Calculated properties

Q: What does ωB97M-V//r²SCAN+rVV10 give for the reaction Zr(NH2)* + F* + NH3(g) → Zr(NH2)2* + HF(g) at a top Zr atom (originally bonded to 6 F; already out on the surface, 6.4 Å from its lattice site) on fluorinated monoclinic ZrO2(-111), with 18.0 F per nm² (in a rebuilt form of the surface, 1.33 nm² cell) (remark: not checked against measurements; a state may be metastable; includes a rearrangement of the surface; the surface has many rebuilt forms, and lower ones may exist; the surface is metastable, as it has a lower form)?
A: The ligand uptake energy (negative = exothermic) is 0.92 eV.

Q: What does r²SCAN+rVV10 give for the reaction Zr* + PEt3(g) → Zr(PEt3)* at the added Zr atom (originally bonded to 6 F) on β-ZrF4(100) with one added ZrF4 unit (1.54 nm² supercell) (remark: not checked against measurements; a state may be metastable)?
A: The ligand uptake energy (negative = exothermic) is -1.60 eV.

Q: What does RPBE//r²SCAN+rVV10 give for the reaction Ga(CF3COO)2* + F* + CF3COOH(g) → Ga(CF3COO)3* + HF(g) at a top Ga atom (originally bonded to 5 F) on GaF3(01-12), fivefold site (2.01 nm² supercell) (remark: not checked against measurements; a state may be metastable)?
A: The ligand uptake energy (negative = exothermic) is 1.75 eV.